Calculated properties

Q: What does DFT-LDA give for Rb9BaCu2Sb4 in #8 (close pair)?
A: The largest spin moment on one atom is 0.000 μB.

Q: What does HSE give for Na4NpO5 in #87?
A: The largest spin moment on one atom is 1.237 μB.